BaAuGa2 (R-3m) was studied in r2SCAN, where its electrons per atom (filled shells, Ga 4p) equals 2.5 and its band centre from the Fermi level (filled shells, Ga 4p) equals -2.61 eV.

YZrIr (Pnma) was studied in r2SCAN, where its electrons per atom (filled shells, Y 4d) equals 2.0, its band centre from the Fermi level (filled shells, Y 4d) equals -2.10 eV, its electrons per atom (filled shells, Zr 4d) equals 3.1, its band centre from the Fermi level (filled shells, Zr 4d) equals -2.19 eV, its electrons per atom (filled shells, Ir 5d) equals 8.0 and its band centre from the Fermi level (filled shells, Ir 5d) equals -2.96 eV.

BaTiOF4 (Pbcm) was studied in r2SCAN, where its electrons per atom (filled shells, F 2p) equals 5.7 and its band centre from the valence band top (filled shells, F 2p) equals -2.45 eV.

Within r2SCAN, Ni3RuB2 (C2/m) is found to have an electrons per atom (filled shells, Ni 3d) of 8.8, a band centre from the Fermi level (filled shells, Ni 3d) of -2.29 eV, an electrons per atom (filled shells, Ru 4d) of 7.2, a band centre from the Fermi level (filled shells, Ru 4d) of -3.27 eV, an electrons per atom (filled shells, B 2p) of 2.6 and a band centre from the Fermi level (filled shells, B 2p) of -5.03 eV.

TlTiVF6 (C2/c) was studied in r²SCAN+U, where its electrons per atom (filled shells, Tl 6s) equals 1.9, its band centre from the valence band top (filled shells, Tl 6s) equals -4.61 eV, its electrons per atom (filled shells, Tl 6p) equals 0.3, its band centre from the valence band top (filled shells, Tl 6p) equals -6.50 eV, its electrons per atom (filled shells, Ti 3d) equals 1.9 and its band centre from the valence band top (filled shells, Ti 3d) equals -4.06 eV.

Zr2AuGa (P4/mmm) was studied in r2SCAN, where its electrons per atom (filled shells, Ga 4p) equals 2.3 and its band centre from the Fermi level (filled shells, Ga 4p) equals -2.75 eV.

Within r²SCAN+rVV10, BaLa5Te8 (I-4) is found to have an electrons per atom (filled shells, Ba 5p) of 6.0, a band centre from the Fermi level (filled shells, Ba 5p) of -14.64 eV, an electrons per atom (filled shells, La 5d) of 2.0, an electrons per atom (filled shells, La 4f) of 0.2, a band centre from the Fermi level (filled shells, La 4f) of -2.67 eV and an electrons per atom (filled shells, Te 5s) of 1.7.

inverse spinel copper(II) gallate (P4122) was studied in r²SCAN+U, where its electrons per atom (filled shells, Cu 3d) equals 9.2, its band centre from the valence band top (filled shells, Cu 3d) equals -3.35 eV, its electrons per atom (filled shells, Ga 4s) equals 0.5, its band centre from the valence band top (filled shells, Ga 4s) equals -6.36 eV, its electrons per atom (filled shells, Ga 4p) equals 0.7 and its band centre from the valence band top (filled shells, Ga 4p) equals -4.33 eV.

AgMn(SeO4)2 (C2/m) was studied in r2SCAN, where its electrons per atom (filled shells, Ag 4d) equals 9.9, its band centre from the valence band top (filled shells, Ag 4d) equals -1.16 eV, its electrons per atom (filled shells, Mn 3d) equals 4.9, its band centre from the valence band top (filled shells, Mn 3d) equals -3.36 eV, its electrons per atom (filled shells, Se 4p) equals 1.4 and its band centre from the valence band top (filled shells, Se 4p) equals -6.98 eV.

Within r²SCAN+U, BiNi2InO6 (R3) is found to have an electrons per atom (filled shells, In 5s) of 0.5, a band centre from the valence band top (filled shells, In 5s) of -5.13 eV, an electrons per atom (filled shells, In 5p) of 0.7, a band centre from the valence band top (filled shells, In 5p) of -3.74 eV, an electrons per atom (filled shells, O 2p) of 5.0 and a band centre from the valence band top (filled shells, O 2p) of -2.75 eV.

MnRhSi (P-62m) was studied in r2SCAN, where its electrons per atom (filled shells, Mn 3d) equals 5.6, its band centre from the Fermi level (filled shells, Mn 3d) equals -3.12 eV, its electrons per atom (filled shells, Rh 4d) equals 8.4, its band centre from the Fermi level (filled shells, Rh 4d) equals -3.32 eV, its electrons per atom (filled shells, Si 3p) equals 3.1 and its band centre from the Fermi level (filled shells, Si 3p) equals -4.18 eV.

Bi2MnF11 (C2/c) was studied in r²SCAN+U, where its electrons per atom (filled shells, Bi 6s) equals 1.7, its band centre from the Fermi level (filled shells, Bi 6s) equals -7.30 eV, its electrons per atom (filled shells, Bi 6p) equals 0.9, its band centre from the Fermi level (filled shells, Bi 6p) equals -4.51 eV, its electrons per atom (filled shells, Mn 3d) equals 4.6 and its band centre from the Fermi level (filled shells, Mn 3d) equals -3.83 eV.

Within r2SCAN, KNaAmTaO5 (P4/nmm) is found to have an electrons per atom (filled shells, K 3p) of 6.0, a band centre from the valence band top (filled shells, K 3p) of -14.58 eV, an electrons per atom (filled shells, Am 6d) of 1.1, a band centre from the valence band top (filled shells, Am 6d) of -4.66 eV, an electrons per atom (filled shells, Am 5f) of 6.3 and a band centre from the valence band top (filled shells, Am 5f) of -0.55 eV.

Within r2SCAN, alpha-quartz-type gallium(III) arsenate is found to have an electrons per atom (filled shells, As 4p) of 1.1, a band centre from the valence band top (filled shells, As 4p) of -4.24 eV, an electrons per atom (filled shells, O 2p) of 4.9 and a band centre from the valence band top (filled shells, O 2p) of -1.88 eV.

Within r2SCAN, RbAl3P6O20 (C2221) is found to have an electrons per atom (filled shells, Rb 4p) of 6.0, a band centre from the valence band top (filled shells, Rb 4p) of -8.02 eV, an electrons per atom (filled shells, Al 3p) of 0.7, a band centre from the valence band top (filled shells, Al 3p) of -5.22 eV, an electrons per atom (filled shells, P 3p) of 1.1 and a band centre from the valence band top (filled shells, P 3p) of -5.51 eV.

Within r2SCAN, GdThPd2 (Amm2) is found to have an electrons per atom (filled shells, Th 5f) of 0.5, a band centre from the Fermi level (filled shells, Th 5f) of -2.21 eV, an electrons per atom (filled shells, Pd 4d) of 9.1 and a band centre from the Fermi level (filled shells, Pd 4d) of -3.71 eV.

Within r2SCAN, KRaEuWO6 (F-43m) is found to have an electrons per atom (filled shells, K 3p) of 6.0, a band centre from the valence band top (filled shells, K 3p) of -12.07 eV, an electrons per atom (filled shells, Eu 5d) of 1.3, a band centre from the valence band top (filled shells, Eu 5d) of -2.87 eV, an electrons per atom (filled shells, Eu 4f) of 6.2 and a band centre from the valence band top (filled shells, Eu 4f) of -0.96 eV.

GaAl (I41/amd) was studied in r2SCAN, where its electrons per atom (filled shells, Ga 4s) equals 1.2, its band centre from the Fermi level (filled shells, Ga 4s) equals -5.62 eV, its electrons per atom (filled shells, Ga 4p) equals 2.0, its band centre from the Fermi level (filled shells, Ga 4p) equals -4.50 eV, its electrons per atom (filled shells, Al 3p) equals 1.9 and its band centre from the Fermi level (filled shells, Al 3p) equals -4.86 eV.

Within r2SCAN, NiRh3Zn6 (P21/m) is found to have an electrons per atom (filled shells, Ni 3d) of 9.1, a band centre from the Fermi level (filled shells, Ni 3d) of -1.59 eV, an electrons per atom (filled shells, Rh 4d) of 8.8, a band centre from the Fermi level (filled shells, Rh 4d) of -2.38 eV, an electrons per atom (filled shells, Zn 3d) of 10 and a band centre from the Fermi level (filled shells, Zn 3d) of -7.39 eV.

Within r2SCAN, Tl3Al7S12 (P21) is found to have an electrons per atom (filled shells, Tl 6s) of 1.9, a band centre from the valence band top (filled shells, Tl 6s) of -3.77 eV, an electrons per atom (filled shells, Tl 6p) of 0.8, an electrons per atom (filled shells, Al 3p) of 1.6, an electrons per atom (filled shells, S 3p) of 4.8 and a band centre from the valence band top (filled shells, S 3p) of -2.43 eV.

LaTcSi (P4/nmm) was studied in r2SCAN, where its electrons per atom (filled shells, Si 3p) equals 2.8 and its band centre from the Fermi level (filled shells, Si 3p) equals -3.03 eV.

Within r2SCAN, BaCuZn4 (C2/m) is found to have an electrons per atom (filled shells, Ba 5p) of 6.0, a band centre from the Fermi level (filled shells, Ba 5p) of -13.69 eV, an electrons per atom (filled shells, Cu 3d) of 9.8, a band centre from the Fermi level (filled shells, Cu 3d) of -3.15 eV, an electrons per atom (filled shells, Zn 3d) of 10 and a band centre from the Fermi level (filled shells, Zn 3d) of -7.46 eV.

Within r2SCAN, La2AgGa (Fm-3m) is found to have an electrons per atom (filled shells, La 5d) of 2.1, a band centre from the Fermi level (filled shells, La 5d) of -1.81 eV, an electrons per atom (filled shells, La 4f) of 0.2, a band centre from the Fermi level (filled shells, La 4f) of -1.18 eV, an electrons per atom (filled shells, Ag 4d) of 9.7 and a band centre from the Fermi level (filled shells, Ag 4d) of -5.00 eV.

Within r2SCAN, La3Au2Zn9 (Immm) is found to have an electrons per atom (filled shells, La 5d) of 3.0, a band centre from the Fermi level (filled shells, La 5d) of -2.24 eV, an electrons per atom (filled shells, La 4f) of 0.2, a band centre from the Fermi level (filled shells, La 4f) of -1.60 eV, an electrons per atom (filled shells, Au 5d) of 9.7 and a band centre from the Fermi level (filled shells, Au 5d) of -4.88 eV.

Within r2SCAN, LaPd4Ge (Cmmm) is found to have an electrons per atom (filled shells, La 5d) of 1.9, a band centre from the Fermi level (filled shells, La 5d) of -3.07 eV, an electrons per atom (filled shells, La 4f) of 0.2, a band centre from the Fermi level (filled shells, La 4f) of -2.42 eV, an electrons per atom (filled shells, Pd 4d) of 9.3 and a band centre from the Fermi level (filled shells, Pd 4d) of -3.21 eV.

Sr3Ir2H12 (P-3m1) was studied in r2SCAN, where its electrons per atom (filled shells, Ir 5d) equals 8.2, its band centre from the valence band top (filled shells, Ir 5d) equals -1.11 eV, its electrons per atom (filled shells, H 1s) equals 1.3 and its band centre from the valence band top (filled shells, H 1s) equals -2.22 eV.

Within r²SCAN+rVV10, C14H8Ag2N8 (P-1) is found to have an electrons per atom (filled shells, H 1s) of 0.7 and a band centre from the valence band top (filled shells, H 1s) of -6.43 eV.

CmZnAsO (P4/nmm) was studied in r2SCAN, where its electrons per atom (filled shells, As 4s) equals 1.7, its band centre from the valence band top (filled shells, As 4s) equals -10.83 eV, its electrons per atom (filled shells, As 4p) equals 4.4, its band centre from the valence band top (filled shells, As 4p) equals -2.70 eV, its electrons per atom (filled shells, O 2p) equals 4.8 and its band centre from the valence band top (filled shells, O 2p) equals -4.33 eV.

Sc3MgZn (Cmcm) was studied in r2SCAN, where its electrons per atom (filled shells, Sc 3d) equals 2.0, its band centre from the Fermi level (filled shells, Sc 3d) equals -1.04 eV, its electrons per atom (filled shells, Zn 3d) equals 9.9 and its band centre from the Fermi level (filled shells, Zn 3d) equals -6.90 eV.

BaPdAuSn2 (P4/nmm) was studied in r2SCAN, where its electrons per atom (filled shells, Ba 5p) equals 6.0, its band centre from the Fermi level (filled shells, Ba 5p) equals -13.48 eV, its electrons per atom (filled shells, Pd 4d) equals 9.4, its band centre from the Fermi level (filled shells, Pd 4d) equals -3.18 eV, its electrons per atom (filled shells, Au 5d) equals 9.7 and its band centre from the Fermi level (filled shells, Au 5d) equals -4.67 eV.

Gd3RhAl3Ge2 (P-62m) was studied in r2SCAN, where its electrons per atom (filled shells, Gd 5d) equals 2.2, its band centre from the Fermi level (filled shells, Gd 5d) equals -2.76 eV, its electrons per atom (filled shells, Gd 4f) equals 7.0, its band centre from the Fermi level (filled shells, Gd 4f) equals -5.39 eV, its electrons per atom (filled shells, Rh 4d) equals 8.3 and its band centre from the Fermi level (filled shells, Rh 4d) equals -3.00 eV.

Within r²SCAN+rVV10, C17H15BrO3S (P-1) is found to have an electrons per atom (filled shells, S 3p) of 1.7, a band centre from the valence band top (filled shells, S 3p) of -7.48 eV, an electrons per atom (filled shells, Br 4p) of 5.0 and a band centre from the valence band top (filled shells, Br 4p) of -2.48 eV.